Simulation summary

Within DFT (PBEsol), HgZn3S4 [Amm2] (ordered, space group Imm2) is found to have a formation enthalpy of -0.63 eV per atom.
Within DFT-LDA, Pt2Ni3Pb4 [P3m1] (-2.25% (0001) biaxial strain) is found to have an electronic DOS in a window of about ±0.2 eV centered on the Fermi energy of 0.542 states/eV per atom.
Co2IrPd [P21/m] was studied in EV93, where its magnetic moment per atom equals 1.12 Bohr magnetons per atom.
InGe2Te3 [Immm] (+1.5% (001) biaxial strain) was studied in DFT (PBEsol), where its atomic volume equals 27.4 Å³/atom.
MgAu2Ga [P63/mmc] was studied in DFT (r2SCAN), where its electronic DOS in a window of about ±0.2 eV centered on the Fermi energy equals 0.206 states/eV per atom.
SrMnSeO6 [P312] (fixed SrMnSO6 cell) was studied in DFT (PBEsol), where its magnetic moment per atom equals 0.33 Bohr magnetons per atom.
Within HISS, Nb11W [Immm] (under 20 GPa pressure) is found to have an electronic DOS in a window of about ±0.4 eV centered on the Fermi energy of 0.919 states/eV per atom.
FeGe2F6 [P-1] was studied in r2SCAN+rVV10 (remark: doubtful: it includes the strain energy of another functional's geometry), where its formation enthalpy equals -2.27 eV per atom.
Ti5Se4 [I4/m] was studied in DFT (PBEsol), where its formation enthalpy equals -1.14 eV per atom.
Ba2OsP2 [I4/mmm] (under 4 GPa pressure) was studied in DFT (PBEsol) (remark: doubtful: the average over energy may be far from the value at the Fermi level itself, and can even change the other way), where its electronic DOS in a window of about ±0.2 eV centered on the Fermi energy equals 0.471 states/eV per atom and its near-E_F spin polarization equals -29.10 %.
Within LDA (VWN), ScZrBi [I4/mmm] is found to have an electronic DOS in a window of about ±0.2 eV centered on the Fermi energy of 1.100 states/eV per atom.
Fe3Pt4Al [Pmmm] was studied in hybrid DFT (HSE06), where its magnetic moment per atom equals 1.34 Bohr magnetons per atom.
InPO [C2/m] was studied in HSE06+D3(BJ), where its electron effective mass equals 0.26 m_0.
Ag5Al4 [P63/mcm] was studied in SCAN+rVV10, where its computed E_gap equals 0.00 eV.
rocksalt neptunium antimonide was studied in MACE-MPA-0 (machine-learned potential), where its polycrystalline longitudinal sound velocity equals 3.216 km s⁻¹, its polycrystalline transverse sound velocity equals 1.850 km s⁻¹ and its θ_D from elastic constants equals 196.3 K.
MoWIr6Ge8 [R3] was studied in DFT (PBEsol), where its electronic DOS in a window of about ±0.4 eV centered on the Fermi energy equals 0.503 states/eV per atom.
Mg2Cd2ZnO5 [Cm] was studied in B1WC, where its computed E_gap equals 2.17 eV.
Hf2VNi3 [R-3m] was studied in PET-OMat-S (machine-learned potential), where its formation enthalpy equals -0.35 eV per atom.
Within SevenNet-l3i5 (machine-learned potential), ScSeTe [P-1] is found to have a formation enthalpy of -1.16 eV per atom.
GeSb2SeTe3 [Pm] (-2% biaxial strain in the (001) plane) was studied in rev-vdW-DF2, where its maximum distance from Sb to its first-shell neighbors equals 3.174 Å and its ε_zz (z normal to the (001) plane) equals 2.321 %.
KLaZr2O6 [Amm2] was studied in DFT (PBEsol), where its formation enthalpy equals -3.31 eV per atom.
C4H6I2N2Zn [Cmcm] (under 2 GPa pressure) was studied in HSE06+D3(BJ), where its computed lowest direct band-gap energy E_dir equals 4.853 eV.
Within MACE-MPA-0 (machine-learned potential), PtPd5As [P4/mmm] (-0.75% (001) biaxial strain) is found to have an energy relative to the unstrained structure of 1.010 meV atom⁻¹ and an average in-plane normal stress (+ tensile, − compressive) of -1.367 GPa.
HgSb2SeSCl2 [Cm] was studied in DFT (PBEsol), where its a-axis lattice constant equals 13.99 Å, its cell parameter along the b axis equals 3.880 Å, its c-axis lattice parameter equals 7.302 Å, its density equals 5.531 g/cm^3, its mean nearest-neighbour distance equals 2.740 Å and its conventional unit-cell parameter β equals 108.5 deg.
Within DFT (PBEsol), AgNaAl2Te4 [I-4] is found to have a harmonic average of the effective mass of holes over crystal directions of 0.361 m_0.
TiV2SnS8 [P2/m] was studied in HISS, where its magnetic moment per atom equals 0.17 Bohr magnetons per atom.
Within DFT (PBEsol), B2 TaRu [Pm-3m] is found to have a formation enthalpy of -0.25 eV per atom.
Within PET-OMat-S+D3(BJ) (machine-learned potential), KCaHgSb [P-43m] is found to have a shear modulus (VRH average) of 21.02 GPa, a Young's modulus E in the Hill approximation of 50.17 GPa, an elastic constant C11 of 56.04 GPa, an elastic constant C12 of 12.88 GPa, an elastic constant C44 of 20.66 GPa and a Poisson's ratio ν_H in the Hill approximation of 0.193.
Within PET-OMAD-S (machine-learned potential), Ti5W4Al [P4/mmm] is found to have a formation enthalpy of -0.05 eV per atom.
Na3Mg4Y [P4/mmm] was studied in DFT (r2SCAN), where its electronic DOS in a window of about ±0.2 eV centered on the Fermi energy equals 0.627 states/eV per atom.
Within DFT (PBEsol), UFe2Ge2 [I4/mmm] (+1% uniaxial strain along [001]) is found to have a near-E_F spin polarization of 49.89 %, a maximum local spin moment of 1.414 μ_B, an energy relative to the unstrained structure of 1.075 meV atom⁻¹ and a uniaxial tensile stress (negative in compression) of 1.818 GPa.
C12H10Cl2HgN2O4 [P-1] (at 1 GPa) was studied in DD-PBE0, where its computed lowest direct band-gap energy E_dir equals 4.639 eV.